Computed values

(La, Nb) co-doped monoclinic ZrO2 (P21/c) with 6.25% La and 6.25% Nb on the cation sites, Zr28La2Nb2O64 SQS supercell, one configuration, matched to the polar phase's (001) plane at +2% biaxial strain, own lowest-energy orientation; r2SCAN+rVV10; mean BEC of La: 4.34 e; mean BEC of Zr: 5.33 e; mean BEC of Nb: 6.31 e; mean BEC of O: -2.67 e
vacancy-compensated La-doped HfO2 (monoclinic, P21/c) with 6.25% La on cation sites and 1.56% vacancies on O sites, Hf30La2O63 SQS supercell, one configuration, matched to the polar phase's (001) plane at +3% biaxial strain, own lowest-energy orientation; r2SCAN+rVV10; mean BEC of La: 4.29 e; mean BEC of Hf: 5.11 e; mean BEC of O: -2.57 e
monoclinic (P21/c) Hf0.5Zr0.5O2 with La on 6.25% of the cation sites and Ta on 6.25% of the cation sites, stress-free, one quasi-random Hf14Zr14La2Ta2O64 cell; r2SCAN+rVV10; mean BEC of La: 4.33 e; mean BEC of Hf: 5.20 e; mean BEC of Zr: 5.29 e; mean BEC of Ta: 6.29 e; mean BEC of O: -2.63 e